Calculated properties

Task: estimate the PBE0-D3(BJ)/SMD//B3LYP-D4 with 12 explicit outer waters result for the aqueous equilibrium [Ru(NO3)(H2O)5]⁺ + NO3⁻ ⇌ [Ru(NO3)2(H2O)4] + H2O (ligand, in any protonation state: nitrate) (remark: the same calculation in ωB97M-V/SMD missed its lab check; the method's mean absolute error on like measurements is 3.3 log units).
Answer: log10 of the binding constant at 25 °C 0.6

Q: What does r2SCAN-D4//ωB97X-D3(BJ) give for the gas-phase abstraction Nb(CH3)3Cl2 + Cl → Nb(CH2)(CH3)2Cl2 + HCl (remark: the same calculation in ωB97M-V missed its lab check on activation energies; the saddle lies below the separated products)?
A: The activation enthalpy at 298 K (from separated reactants, doublet path) is -51.1 kJ/mol.

Q: What does HSE06 on r2SCAN geometries give for an In atom (neighbours O at 2.07, 2.13, 2.15, 2.21, 2.27 and 2.43 Å; nearest metal Ga at 2.94 Å; 4.46 Å from the defect) at an O vacancy with one H 3.4 Å away (charge 0; as H on metal; the missing O was bonded to 2 In and 1 Ga; the metals nearest to the vacant site are In at 2.0 Å, In at 2.1 Å, In at 3.4 Å, In at 3.5 Å and In at 3.7 Å) in amorphous oxide of In and Ga in the atomic ratio 3:1 (remark: not checked against measurements; a learned potential made the glass; this method's Ga and In couplings were 30 to 70% too small in two measured radicals; the isotropic part lacks core polarization; this form is never the stable one in HSE06)?
A: The isotropic ¹¹⁵In hyperfine coupling is 39.9 MHz, the principal ¹¹⁵In hyperfine value (smallest in size) is 38.2 MHz, the principal ¹¹⁵In hyperfine value (middle in size) is 38.7 MHz and the principal ¹¹⁵In hyperfine value (largest in size) is 42.7 MHz.

Task: estimate the optB88-vdW//rev-vdW-DF2 result for the dissociation of adsorbed CH3CH(CH2)NCHCH into adsorbed CH3C(CH2)NCHCH and H on Ni/Si-terminated NiSi(010) (b < a < c setting) (remark: the same calculation in rev-vdW-DF2 missed its lab check).
Answer: activation barrier from the adsorbed reactant 0.87 eV

Task: estimate the r2SCAN+rVV10 result for a surface O atom (bonded to 3 Cu, and to Si of the adsorbate; level with the adsorbate-free surface's top heavy atom) beside reacted SiHCl3 (split into Cl2HSi (on Cu and O) and Cl (on Cu)) on clean Cu2O(111) surface (surface concentration Γ = 0.81 nm⁻²) (remark: another termination may be more stable; the surface is metastable, as it has a lower form; includes a rearrangement of the slab; other products may be lower).
Answer: shortest bond length O-Cu 1.91 Å, longest bond length O-Cu 2.04 Å and bond length O-Si (to the adsorbate) 1.62 Å

Task: estimate the harmonic transition-state theory on RPBE//rev-vdW-DF2 result for Si3H8* → SiH3SiHSiH3* + H* on the Si-terminated MnP-type RhSi(011) surface (b < a < c setting) with 12.6 Si nm⁻² preadsorbed (slab cell with a surface area of 1.58 nm²) (remark: the search may have missed a lower arrangement of the layer).
Answer: log10 of the backward rate constant in s⁻¹ (300 °C, per site at unit coverages) 2.4 and log10 of the reaction probability per collision from the gas (300 °C) -10.1

Task: estimate the result of a collision-limit estimate on PBE0-D3(BJ) for the gas-phase reaction [BMe2(OAc)]2 → 2 BMe2(OAc) (remark: not checked against measurements; at the collision or kT/h limit).
Answer: log10 of an upper bound on the high-pressure rate constant in s⁻¹ (200 °C) 13.0

Q: What does rev-vdW-DF2 give for CH3O adsorbed on Mo(110) precovered with 6.2 I per nm² (1.12 nm² cell)?
A: The shortest bond from adsorbate O to surface Mo is 2.12 Å, the C-H bond length within the adsorbate is 1.10 Å and the C-O bond length within the adsorbate is 1.44 Å.